6H-SiC [P63mc], +2% biaxial strain in the (0001) plane, other dimensions held / PET-OMat-S+D3(BJ) (machine-learned potential) / energy relative to the unstrained cell 14.90 meV/atom / mean in-plane stress, positive in tension 11.06 GPa
Cu7Zn [P2/m], +1.6% biaxial strain in the (001) plane, other dimensions held / PBE+D3(BJ) (remark: doubtful: it includes the strain energy of another functional's geometry) / energy relative to the unstrained cell 21.73 meV/atom
SnGeO4 [Cmmm], +3% biaxial strain in the (010) plane, other dimensions held / GGA-PBE / energy relative to the unstrained cell 31.48 meV/atom / mean in-plane stress, positive in tension 14.18 GPa
hafnium titanium niobium nitride (Hf<sub>2</sub>TiNb<sub>4</sub>N<sub>7</sub>) [Imm2, No. 44], [100]–[001] shear strain: +3.38% / PET-MAD-S 1.6 (machine-learned potential) / energy relative to the unstrained cell 7.645 meV/atom / shear stress 6.646 GPa
Zr<sub>2</sub>CN [P4/mmm, No. 123], [110]–[001] shear strain: +1.2% / CHGNet 0.3.0 (machine-learned potential) / energy relative to the unstrained cell 0.357 meV/atom / shear stress 0.762 GPa
Hg<sub>5</sub>S<sub>3</sub>Se<sub>2</sub> [R3m, No. 160], +1% (0001) biaxial strain / MACE-MPA-0+D3(BJ) (machine-learned potential) / energy relative to the unstrained cell 1.293 meV/atom / mean in-plane stress, positive in tension 0.753 GPa
wurtzite InAs [P63mc], -3% biaxial strain in the (0001) plane / GGA-PBE / energy relative to the unstrained cell 20.04 meV/atom / mean in-plane stress, positive in tension -3.597 GPa
Ag5CuSn2 [Pm], +1.6% biaxial strain in the (001) plane / PET-MAD-S 1.6 (machine-learned potential) / energy relative to the unstrained cell 2.343 meV/atom / mean in-plane stress, positive in tension 1.316 GPa